Calculated properties

compound & system & theory & remark & result \\
\hline
bare Ru(0001) & reaction HfCl4 → HfCl3* + Cl* at a full inhibitor layer of butyltrihydroxysilane (bound by Si(nBu)(OH)3 → SiC4H11O3* + ½ H2; 5.1 per nm²), 1.57 nm² cell, gas at 10 Pa & transition-state theory on optB88-vdW//r²SCAN+rVV10 & not checked against measurements; from a constrained structure, not a true saddle; the inhibitors move aside, over an unknown barrier; the product can fall back, so it assumes a further step that takes 1 s; the top may be a constrained point on the way into the layer; the top of the way in, as none of the reaction's own was located; with estimated vibrations & log10 of the net rate per site in s⁻¹, ignoring competing reactions (150 °C) -10.5; log10 of the net rate per site in s⁻¹, ignoring competing reactions (250 °C) -11.0; log10 of the net rate per site in s⁻¹, ignoring competing reactions (350 °C) -11.4 \\
TiN(111) ending in a complete oxygen layer at the would-be nitrogen sites, with every third O atom bonded to H & reaction O-H* + CoCp(CO)2 → O-Co(CO)2* + CpH (CoCp(CO)2 = dicarbonyl(cyclopentadienyl)cobalt), A = 0.93 nm² per cell & RPBE//r²SCAN+rVV10 & not checked against measurements & reaction energy (from the separated reactants to the separated products) 1.20 eV \\
non-crystalline HfO2 with 6.7 surface OH groups per square nanometer & reaction acetone → acetone* (bound by its C and its O), A = 1.19 nm² per cell & optB88-vdW//r²SCAN+rVV10 & not checked against measurements; one patch of a glass that a learned potential made & reaction energy (from the separated reactants to the adsorbed products) -0.53 eV \\
non-crystalline SiO2 with 4.1 surface OH groups per square nanometer & reaction O-H* + RuO4 → O-RuO3(OH)* at a full inhibitor layer of (dimethylamino)dimethyl(octyl)silane (bound by SiMe2(nOct)(NMe2) + H* → SiC10H23* + C2H7N; 2.8 per nm²), less one molecule per cell,, 1.45 nm² surface unit cell, gas-phase pressure of 10 Pa & transition-state theory on r²SCAN+rVV10 & not checked against measurements; an unconfirmed saddle; one patch of a glass that a learned potential made; the product can fall back, so it assumes a further step that takes 1 s; the reference layer relaxed to a lower form; the slab has a lower form; with estimated vibrations & log10 of the net rate per site in s⁻¹, ignoring competing reactions (150 °C) -22.2; log10 of the net rate per site in s⁻¹, ignoring competing reactions (250 °C) -20.3; log10 of the net rate per site in s⁻¹, ignoring competing reactions (350 °C) -19.0 \\
bare tungsten(110) & reaction WF6 → WF5* + F* at a full inhibitor layer of bis(dimethylamino)dimethylsilane (bound by SiMe2(NMe2)2 → SiC4H12N* + C2H6N*; 1.3 per nm²), 1.48 nm² surface unit cell, gas-phase pressure of 10 Pa & transition-state theory on optB88-vdW//r²SCAN+rVV10 & not checked against measurements; from a constrained structure, not a true saddle; other bonds change too; the inhibitors move aside, over an unknown barrier; the top may be a constrained point on the way into the layer; with estimated vibrations & log10 of the net rate per site in s⁻¹, ignoring competing reactions (250 °C) -3.2; log10 of the net rate per site in s⁻¹, ignoring competing reactions (400 °C) -2.4; log10 of the net rate per site in s⁻¹, ignoring competing reactions (550 °C) -1.8 \\
bare copper(111) & reaction Ru(tmm)(CO)3 → C7H5O3Ru* + H* (by C-H scission; Ru(tmm)(CO)3 = tricarbonyl(trimethylenemethane)ruthenium), 0.88 nm² surface unit cell, gas-phase pressure of 10 Pa & transition-state theory on optB88-vdW//r²SCAN+rVV10 & r2SCAN+rVV10 missed its lab check on sticking probabilities; a lower, reacted state exists; assumes that the H is carried off & log10 of the net rate per site in s⁻¹, ignoring competing reactions (150 °C) -6.5; log10 of the net rate per site in s⁻¹, ignoring competing reactions (250 °C) -5.4; log10 of the net rate per site in s⁻¹, ignoring competing reactions (350 °C) -4.6; log10 of the net rate per site in s⁻¹, ignoring competing reactions (450 °C) -4.0 \\